AlAu2La in R-3m, no. 166 | HSE06 (remark: without LO-TO splitting) | maximum zone-center phonon frequency (no LO-TO splitting): 259 cm-1
LuYSbTe in C2/m, no. 12 | HSE06 | K_0: 65 GPa